With vdW-DF3-opt2, we obtain for MoNi9Ga2 (space group P4/mmm) an average DOS within approximately ±0.4 eV of the Fermi level of 0.725 states/eV per atom.
With LDA, we obtain for the (11-20) facet of Mg8LaSb6 (space group R-3) (t_film = 8.1 Å) (remark: doubtful: it includes the strain energy of another functional's geometry) a γ_surf of 0.81 J/m^2.
Calculations on Co6BSn2 (space group Fm-3m) with GGA-PBEsol yield a C44 of 120.7 GPa, a largest on-site spin moment of 0.097 μ_B, a polycrystalline Poisson's ratio ν (Hill average) of 0.273, an aggregate compressional wave velocity VP of 6.020 km/s, an aggregate shear-wave velocity VS of 3.365 km/s and a θD from elastic constants of 494.7 K.
With BEEF-vdW, we obtain for Fe_Ni⁰ (site 3 of 3) in Fe3CoPtNi3 (space group Fmmm) (32-atom simulation cell) an average DOS within approximately ±0.4 eV of the Fermi level of 0.878 states/eV per atom, a spin polarization near the Fermi level of -48.50 %, a net spin magnetization integrated over the cell of 49.36 μ_B and a largest on-site spin moment of 2.737 μ_B.